Q: What does PBEsol+SOC give for GaMnGe (P4/nmm)?
A: The density of states within about 0.4 eV of the Fermi level is 0.577 states/eV per atom, the largest spin moment on one atom is 2.339 μB and the largest orbital moment on one atom, in size is 0.025 μB.
When it is measured, the ordered moment is 1.66 μB (Cu2Sb type, for Mn, M(I) site).

Q: What does PBEsol+DMFT give for Mn substituting for Pt in L10 PtCo (25% Mn substitution)?
A: The largest lasting moment of a d shell in the paramagnet is 3.914 μB and the largest instantaneous moment of a d shell is 4.018 μB.

Task: estimate the PET-OMat-S+D3(BJ) (machine-learned potential) result for a neutral interstitial Li atom in TeSe₂ (C2) (Te-rich limit, 24-atom supercell).
Answer: formation energy -1.0 eV

Task: estimate the HSE06+D3(BJ) result for TeAsI (P2₁/m).
Answer: calculated widest gap near the Fermi level 1.314 eV and calculated gap between filled and empty levels 1.314 eV